First-principles data

With PBEsol, we obtain for TiN [Fm3̄m] (relaxed [100] tensile loading at a fixed hydrostatic pressure of −2 GPa, stress and strain measured from equilibrium at that pressure) (remark: past the first instability in r2SCAN) a true tensile stress (at 10% tensile strain) of 32.3 GPa, a true tensile stress (at 12.5% tensile strain) of 33.9 GPa, a true tensile stress (at 15% tensile strain) of 33.9 GPa and a true tensile stress (at 17.5% tensile strain) of 32.9 GPa.

Calculations on (Y_Hf, V_O) defect pair at the 180° domain wall parallel to (100) in the polar orthorhombic Pca2₁ phase of HfO₂ (DW with no tetragonal-mode reversal or polar-layer shift, charge state +1, complex at (0.5, 0, 0.5) and (0.25, -0.25, 0.25) of the nonpolar parent, 3-coordinate O site, 51 Å² of DW per complex) with PBEsol on r2SCAN+rVV10 geometries (remark: not checked against measurements; uncorrected for its images' field, which can attract the wall) yield a size of its energy difference between the two domains of 0.226 eV.

Calculations on anatase TiO₂:Be (1 Be replacing Ti, 1 O vacancy, 12-formula-unit cell) (lowest-energy configuration found, zero stress, space group Cm, ideal anatase axes with a ≤ b) with LDA (remark: not checked against measurements; includes local shifts around the defects) yield a mean polar displacement of Ti along a of 0.000 Å, a mean polar displacement of Ti along b of 0.062 Å, a mean polar displacement of Ti along c of 0.027 Å and an ionic polarization from formal charges of 8.2 μC/cm².

Calculations on the reaction CH3C(CH2)O* → CH3C(CH)O* + H* on Mo(110) with optB88-vdW//rev-vdW-DF2 (remark: the same calculation in rev-vdW-DF2 missed its lab check) yield an activation barrier from the adsorbed reactant of 0.47 eV.

Calculations on the Ge–vacancy pair (Ge_Si–V_Si) in Si (charge +1, spin 1/2, about Cs symmetry, nucleus: Si with 4 Si at 2.36 Å, 5.92 Å from the atom with the most spin) with r2SCAN on HSE06 geometries (remark: sensitive to the k-mesh) yield a net spin on the atom (in its Voronoi cell) of 0.017 electrons.

Calculations on the reaction [C4H9S]* + Ru(tmm)(CO)3 → [C4H9S]Ru(tmm)(CO)2* + CO (Ru(tmm)(CO)3 = tricarbonyl(trimethylenemethane)ruthenium) at a full inhibitor layer of butanethiol (bound by BuSH → C4H9S* + ½ H2; 6.1 per nm²) on clean Co(0001) (1.47 nm² supercell, gas pressure 10 Pa) with transition-state theory on rev-vdW-DF2//r2SCAN+rVV10 (remark: not checked against measurements; from a constrained structure, not a true saddle; the final products' energy is unknown; with estimated vibrations) yield a log10 of the net rate per site in s⁻¹, ignoring competing reactions (150 °C) of -91.0, a log10 of the net rate per site in s⁻¹, ignoring competing reactions (250 °C) of -73.9 and a log10 of the net rate per site in s⁻¹, ignoring competing reactions (350 °C) of -62.2.

Calculations on an isolated system of one neutral potassium atom and one neutral barium atom (minimum-energy electronic state among those found) with scalar-relativistic r2SCAN yield a highest occupied orbital energy (0.6 Å apart) of -2.82 eV, a highest occupied orbital energy (0.7 Å apart) of -3.09 eV, a highest occupied orbital energy (0.8 Å apart) of -3.08 eV, a highest occupied orbital energy (0.9 Å apart) of -2.91 eV, a highest occupied orbital energy (1 Å apart) of -3.08 eV and a highest occupied orbital energy (1.1 Å apart) of -3.47 eV.

Calculations on gaseous ZnMe(NSi2H6) (name: (disilylamido)(methyl)zinc) with binary-encounter-Bethe (BEB) theory on Hartree-Fock orbitals with an ωB97M-V threshold (remark: not checked against measurements) yield a total electron-impact ionization cross section at 70 eV of 15.4 Å², a total electron-impact ionization cross section at 100 eV of 14.9 Å², a total electron-impact ionization cross section at 200 eV of 11.9 Å², a total electron-impact ionization cross section at 500 eV of 7.12 Å² and a total electron-impact ionization cross section at 1000 eV of 4.40 Å².

Calculations on B-doped wurtzite AlN with B on 16.7% of cation sites ((0001) film, in-plane biaxial strain -3%, a single quasi-random Al₄₀B₈N₄₈ configuration) with r2SCAN+rVV10 (remark: this method missed its lab check) yield an optical permittivity perpendicular to c of 4.26 and an optical permittivity along c of 4.61.

Calculations on the reaction O-H* + BuCHCH2 → O-(BuCHCH2·H)* (BuCHCH2 = 1-hexene) on amorphous SiO₂ with 4.1 OH/nm² (1.45 nm² supercell, gas pressure 10 Pa) with transition-state theory on r2SCAN+rVV10 (remark: this method missed its lab check on sticking probabilities; a higher saddle may lie on the way; an unconfirmed saddle; an upper limit; from a constrained structure, not a true saddle; one patch of a glass that a learned potential made; the slab has a lower form) yield a Arrhenius activation energy of the reaction from the adsorbed state (250 °C) of 1.44 eV, a log10 of the prefactor of the reaction from the adsorbed state in s⁻¹ (250 °C) of 12.6, a log10 of the rate constant of the reaction from the adsorbed state in s⁻¹ (250 °C) of -1.3, a log10 of the reverse rate constant in s⁻¹ (250 °C) of -3.4 and a log10 of the forward rate per site in s⁻¹, ignoring the reverse reaction (250 °C) of -7.6.

Calculations on the dissociative (e,2e) reaction of gas-phase ZrHF₂ leading to neutral ZrF₂ and the H⁺ ion with r2SCAN-D4//ωB97X-D3(BJ) (remark: not checked against measurements; a ground state's spin is unsure) yield a thermochemical threshold energy at 0 K of 16.72 eV.

With rev-vdW-DF2//r2SCAN+rVV10, we obtain for the NH₃/m-HfO₂(1̄11) adsorption system, fluorinated surface with 18.3 fluorine atoms/nm² (undissociated, 0.76 molecules/nm²) (remark: not checked against measurements; the surface is metastable, as it has a lower form; a bond of the surface opens) an adsorption energy (negative if bound) of -1.23 eV.

Calculations on wurtzite GaN with Zn on 12.5% of the cation sites and compensating vacancies on 4.17% of the N sites (stress-free, one quasi-random Ga42Zn6N46 cell, lowest unconstrained path found for polarization reversal in 48 formula units) with HSE06 on r2SCAN+rVV10 geometries yield a calculated band gap (at the transition state) of 1.55 eV.

Calculations on a Ga atom (neighbours O at 1.81, 1.83, 1.86 and 1.91 Å; nearest metal Zn at 2.91 Å; 3.21 Å from the defect) at interstitial H (charge 0; as H on metal; nearest metals Zn at 1.7 Å, Zn at 1.9 Å, Zn at 2.9 Å, Zn at 3.0 Å and Ga at 3.1 Å) in amorphous oxide of Ga and Zn in the atomic ratio 1:2 with r²SCAN (remark: a learned potential made the glass; this form is never the stable one in HSE06) yield a net s spin on the atom (in its PAW sphere) of -0.002 electrons, a net p spin on the atom (in its PAW sphere) of -0.002 electrons and a net d spin on the atom (in its PAW sphere) of 0.002 electrons.

With rev-vdW-DF2, we obtain for the elementary step CH₂N* → CH₂* + N* over Mo/N-terminated β-Mo₂N(001) (remark: this method missed its lab check) an activation barrier from the adsorbed reactant of 1.27 eV.

With PBEsol on r2SCAN+rVV10 geometries, we obtain for Zn in place of Li at the 180° domain wall on (11-20) in R3c LiNbO3 (the Y wall, charge +1, defect at (0.25, 0.25, 0.25) of the non-polar parent's rhombohedral cell, one defect per 82 Å² of wall) (remark: not checked against measurements; uncorrected for its images' field, which can attract the wall) a barrier for the wall to step through the defect (easier direction) of 0.177 eV, a barrier for the wall to step through the defect (harder direction) of 0.192 eV, a highest overall climb for the wall to pass the defect (easier direction) of 0.216 eV and a highest overall climb for the wall to pass the defect (harder direction) of 0.227 eV.

Calculations on loss of one O atom from adsorbed WOCl to the surface, forming WCl* and O*, on Si-terminated WSi₂(112) in the tetragonal phase with r2SCAN+rVV10//rev-vdW-DF2 (remark: this method puts whole depositions too far uphill; the surface itself rearranges) yield a reaction energy (each species adsorbed separately) of 0.00 eV.

With rev-vdW-DF2, we obtain for Pd(acac)2(s) (P21/c phase, molecular solid, 2 formula units in each primitive cell) (remark: this method missed its lab check on differences between like compounds; probably too high, as the crystal has no thermal expansion or disorder) a sublimation entropy at 298 K and 1 bar of 235 J/(mol K).

Calculations on the gas-phase dissociative ionization e⁻ + PdCp(allyl) → PdCp⁺ + allyl + 2 e⁻ with r2SCAN-D4//ωB97X-D3(BJ) (remark: not checked against measurements) yield a thermochemical threshold energy at 0 K of 9.81 eV.

Calculations on O-site vacancy in amorphous quaternary In–Ga–Zn–O, In:Ga:Zn = 2:3:1 (averaged over the O sites of 3 In + 1 Ga type) with r²SCAN (remark: a learned potential made the glass; not checked against measurements) yield an energy relative to the average O site (charge +2) of -0.17 eV.

With r²SCAN, we obtain for F segregated at the Σ3 (112)[11̄0] symmetric tilt grain boundary in fcc Cu (X_Cu substitutional at the GB, distance to GB plane 1.1 Å, one X atom per 0.63 nm²) (remark: this method missed its lab check) a segregation energy from a substitutional site in bulk Cu (negative if bound) of -0.45 eV.

With ωB97M-V//ωB97X-D3(BJ), we obtain for the gas-phase ion-pair formation e⁻ + Ti(NEtMe)2 → Ti(NEtMe)⁻ + NEtMe⁺ (rearranged) + e⁻ (remark: not checked against measurements) a thermochemical threshold energy at 0 K of 7.92 eV.

Calculations on the formation of W(SiH₃)(OH)Cl₄ from WOCl₄ and SiH₄ via gas-phase addition with r2SCAN-D4//ωB97X-D3(BJ) (remark: not checked against measurements; a species has a lower, rearranged form) yield a reaction enthalpy at 298 K of 77.0 kJ/mol.

Calculations on perovskite CdTiO3 (stress-free, space group Pna21) with PBEsol (remark: not checked against measurements) yield a lowest zone-center optical phonon (20-atom cell, no LO-TO splitting) of 83 cm-1 and a highest zone-center optical phonon (20-atom cell, no LO-TO splitting) of 767 cm-1.

Calculations on the aqueous cleavage of the Ge-O bond of Ge(OH)3-OGe(OH)3 (a cluster model of GeO2) by water (3 further explicit waters, in pure water, associative path) with PBE0-D3(BJ)/SMD//B3LYP-D4 (remark: this method missed its lab check; the change with temperature is unreliable) yield a log10 of the Eyring rate per bond in s⁻¹ (80 °C, in pure water) of 4.5 and a log10 of the Eyring rate per bond in s⁻¹ (160 °C, in pure water) of 4.0.

Calculations on the reaction Ga-O + H2O → Ga-OH + H-O of one molecule with one Ga-O bond in Ga₂O₃ (amorphous) (min. found across such bonds) with r2SCAN on r2SCAN+rVV10 geometries (remark: the same calculation in r2SCAN+rVV10 missed its lab check on reaction energies; a learned potential made the glass; the search is unsure in glasses with a metal; the attacked bond doesn't fully break) yield a reaction energy (from the free gas and the empty glass, negative if favourable) of -1.05 eV.

Calculations on Sc/Ta co-substituted rutile TiO₂ (2 Sc and 2 Ta per 8 f.u., each replacing one Ti) (lowest arrangement found, stress-free, space group Imma, the ideal rutile cell's axes a ≤ b, single domain at 0 K and fixed strain) with LDA (remark: the same calculation in r2SCAN+rVV10 missed its lab check; a very soft mode makes the permittivity uncertain along one axis; functionals disagree on whether it's polar; undoped rutile TiO2 comes out much too soft) yield a lowest principal static permittivity of 36.9, a middle principal static permittivity of 66.0 and a highest principal static permittivity of 417.

With HSE06 ΔSCF, we obtain for a Ga atom (bonded to 3 N at 1.86 to 1.88 Å; 0.0 Å from the defect's centre; 1.1 Å into the GaN from the interface at the Ga face (0001) of GaN) at a Ga dangling bond (backed by three N) (charge +1; 1.1 Å into the GaN from the interface at the Ga face (0001) of GaN) in a stack of Si3N4 on the polar faces of GaN (remark: atoms' shifts narrowly missed their lab check; one small model of the interface) a core-level Ga 2p binding-energy shift (relative to the same atom without the defect) of 1.41 eV.

With r2SCAN+rVV10, we obtain for a parallel bilayer of MoSe2 with its upper layer shifted 5/12 of the cell's long diagonal from AbA AbA stacking (at -4% biaxial strain, sites lettered from the bottom, anions in capitals, AbA BcB is at 1/3) (remark: not checked against measurements) an energy relative to AbA BcB stacking of 7.07 meV per unit cell, an interlayer spacing between the facing atomic planes of 3.382 Å and an electrostatic potential step (vacuum above minus below) of -22.1 mV.

With transition-state theory on optB88-vdW//r2SCAN+rVV10, we obtain for the reaction N-H* + MoO2Cl2 → N-MoO2Cl* + HCl at a full inhibitor layer of benzoic acid (bound by PhCOOH + NH2* → C7H5O2* + NH3; 4.3 per nm²), less one molecule per cell, on amorphous Si3N4 with 4.3 NH2 and 4.3 NH per nm² (1.16 nm² cell, gas at 10 Pa) (remark: not checked against measurements; an unconfirmed saddle; its edge-sharing tetrahedra may be unusually reactive; one patch of a glass that a learned potential made; the slab has a lower form; with estimated vibrations) a Arrhenius activation energy of the reaction from the adsorbed state (400 °C) of 1.09 eV, a log10 of the rate constant of the reaction from the adsorbed state in s⁻¹ (400 °C) of 3.8, a log10 of the reverse rate constant in s⁻¹ (400 °C) of 10.8 and a log10 of the reaction probability per collision (400 °C) of -8.0.

Calculations on substitutional Na on the Hf site in ZrHfO₄ [Cmmm] (Δμi = 0 for all elements, relative to the elemental phases) with r2SCAN with HSE06 band edges (remark: not checked against measurements) yield a formation energy with Fermi level in mid gap of 7.24 eV and a most stable charge with Fermi level in mid gap of -3 e.

Calculations on the gas-phase reaction AlMe2(SiH3) → AlMe2 + SiH3 with a collision-limit estimate on PBE0-D3(BJ) (remark: not checked against measurements) yield a log10 of an upper bound on the high-pressure rate constant in s⁻¹ (200 °C) of -14.5, a log10 of an upper bound on the high-pressure rate constant in s⁻¹ (300 °C) of -9.0 and a log10 of an upper bound on the high-pressure rate constant in s⁻¹ (400 °C) of -5.2.